Computed values

We ran GGA-PBEsol on Bi2InS4I in #12 (remark: doubtful) and found that its hole mass (harmonic mean over directions) is 0.702 m_e.